With r2SCAN, we obtain for Ru_i diffusion in 4H-silicon carbide (path: the lowest for long-range travel within one plane, charge 0) (remark: a rival form or path lies close; not checked against measurements) an activation energy for migration under hydrostatic strain, volume change -1.5% of 1.694 eV, an activation energy for migration under hydrostatic strain, volume change +1.5% of 1.519 eV, a migration barrier E_m (ε_biaxial = +2%, (001) plane) of 1.031 eV, a migration energy at -1% strain under uniaxial stress along [100], most favorable orientation of 1.566 eV and a migration energy at +1% strain under uniaxial stress along [100], most favorable orientation of 1.409 eV.